At the HSE06 level, the (0001) surface of hexagonal Na3Sb (P63/mmc) (4.7 Å film) shows an ionisation energy of 3.07 eV. When Na3Sb (P63/mmc) is measured, the ionisation energy is 3.1 eV (film, effective photoemission threshold of photocathode).

According to PBE+rVV10L, a sheet of AlCl3 (C2/m) (4 layers) has an ionisation energy of 7.75 eV.

According to LDA, the (001) facet of clausthalite (lead(II) selenide) (15.5 Å slab) has an ionisation energy of 4.55 eV.

At the rSCAN level, the (11-20) facet of cadmium mercury telluride (CdHgTe2) (P3m1) (4.6 Å slab) shows an ionisation energy of 5.65 eV.

According to HSE06@PBE, the (110) surface of AlN (F-43m) (9.3 Å film) has an ionisation energy of 6.62 eV. Experiment gives AlN (P63mc) an ionisation energy of 9.5 eV (air-exposed epitaxial film, unchanged after sputter and anneal, synchrotron ARUPS).

At the PBEsol+U level, a (110)-oriented anatase titania surface (4.0 Å slab) shows an ionisation energy of 5.86 eV. In experiments on TiO2 (anatase, I41/amd), the ionisation energy is 7.3 eV (valence band maximum relative to vacuum).

According to HSE06@PBE, a (010)-oriented Ge2BiSbTe5 surface (Cm) (12.3 Å slab) (remark: doubtful: differences from other cells or methods may come from unequal k-meshes, smearings or other settings) has an ionisation energy of 5.06 eV.

According to r²SCAN+D3(BJ), an ultrathin sheet of hafnium zirconium sulfide (Hf2Zr3S10) (C2/m) (1-layer slab) has an ionisation energy of 6.75 eV.

According to HSE06@PBE, the (100) facet of hafnium dioxide (HfO2) (Pca2_1) (13.2 Å slab) has an ionisation energy of 8.29 eV.

According to PBE, an ultrathin sheet of tungsten sulfoselenide (WSeS) (C2/m) (1-layer slab) has an ionisation energy of 5.29 eV.

According to PBE, a film with its surfaces parallel to the (001) planes of magnesium sulphide (MgS) (t ≈ 10 Å, outermost Mg atoms replaced with Ca) has an ionisation energy of 4.56 eV.

At the HSE06@PBE level, the (110) surface of CsCl-type TlI (Pm-3m) (8.9 Å film) shows an ionisation energy of 5.92 eV. Experimentally, TlI (Cmcm) has an ionisation energy of 5.6 eV (p-type).